{"formula": "monoclinic HfO2", "sg": "#14", "case": "tungsten dopant on a hafnium site paired with a tin dopant on a hafnium site, charge 0, spin 1, about C1 symmetry, nucleus: Hf with 7 O at 2.05 to 2.24 Å, 3.56 Å from the atom with the most spin, mean of 2 alike", "xc": "hybrid DFT (HSE06)", "remark": "hardly checked against measurements for such a metal; the isotropic part lacks core polarization", "¹⁷⁷Hf HFC principal value Aii (lowest in magnitude) [MHz]": 4.46, "¹⁷⁷Hf principal hyperfine coupling constant (middle by magnitude) [MHz]": 4.82, "principal component of A(¹⁷⁷Hf) with the largest absolute value [MHz]": 5.32}
{"formula": "ordered Hf0.5Zr0.5O2", "sg": "#7", "case": "lanthanum dopant on a hafnium site paired with a gallium dopant on a hafnium site, polar orthorhombic phase, Hf and Zr in alternate (001) planes, charge -1, spin 1/2, about C1 symmetry, nucleus: Hf with 7 O at 2.07 to 2.19 Å, 2.13 Å from the atom with the most spin", "xc": "hybrid DFT (HSE06)", "remark": "this charge is never the stable one; the isotropic part lacks core polarization", "¹⁷⁷Hf HFC principal value Aii (lowest in magnitude) [MHz]": -11.3, "¹⁷⁷Hf principal hyperfine coupling constant (middle by magnitude) [MHz]": -11.6, "principal component of A(¹⁷⁷Hf) with the largest absolute value [MHz]": -12.6}
{"formula": "HfSiO4", "sg": "I41/amd", "case": "B on Si's site next to Y on Hf's site, charge -1, spin 1/2, about Cs symmetry, nucleus: Hf with 8 O at 2.10 to 2.26 Å, 4.19 Å from the atom with the most spin", "xc": "hybrid DFT (HSE06)", "remark": "the isotropic part lacks core polarization", "¹⁷⁷Hf HFC principal value Aii (lowest in magnitude) [MHz]": 21.4, "¹⁷⁷Hf principal hyperfine coupling constant (middle by magnitude) [MHz]": 21.4, "principal component of A(¹⁷⁷Hf) with the largest absolute value [MHz]": 35.4}
{"formula": "beta-Si3N4", "case": "nitrogen-site vacancy paired with a hafnium dopant on a silicon site, charge -2, spin 1/2, on the N site with 3 Si at a mean 1.74 Å, about Cs symmetry, nucleus: Hf with 3 N at 2.06 to 2.07 Å, part of the defect and with the most spin", "xc": "hybrid DFT (HSE06)", "remark": "hardly checked against measurements for such a metal; the orbital term is left out, and may be large; the isotropic part lacks core polarization", "¹⁷⁷Hf HFC principal value Aii (lowest in magnitude) [MHz]": -15.0, "¹⁷⁷Hf principal hyperfine coupling constant (middle by magnitude) [MHz]": 23.0, "principal component of A(¹⁷⁷Hf) with the largest absolute value [MHz]": -35.2}
{"formula": "alpha-quartz GeO2", "sg": "P3121", "case": "Hf on Ge's site next to Hf on Ge's site, charge +1, spin 1/2, about C1 symmetry, nucleus: Hf with 4 O at 1.91 to 2.09 Å, part of the defect, 2.09 Å from the atom with the most spin", "xc": "hybrid DFT (HSE06)", "remark": "a lower, rearranged state exists; the isotropic part lacks core polarization", "¹⁷⁷Hf HFC principal value Aii (lowest in magnitude) [MHz]": -16.9, "¹⁷⁷Hf principal hyperfine coupling constant (middle by magnitude) [MHz]": -27.9, "principal component of A(¹⁷⁷Hf) with the largest absolute value [MHz]": -29.6}
{"formula": "α-Al2O3", "sg": "R-3c", "case": "Hf on Al's site next to Hf on Al's site, charge 0, spin 1, about Ci symmetry, nucleus: Hf with 6 O at 2.05 to 2.17 Å, part of the defect and with the most spin, mean of 2 alike", "xc": "hybrid DFT (HSE06)", "remark": "hardly checked against measurements for such a metal; the ground state is unsure; the orbital term is left out, and may be large; the isotropic part lacks core polarization", "¹⁷⁷Hf HFC principal value Aii (lowest in magnitude) [MHz]": 6.20, "¹⁷⁷Hf principal hyperfine coupling constant (middle by magnitude) [MHz]": 8.05, "principal component of A(¹⁷⁷Hf) with the largest absolute value [MHz]": 30.9}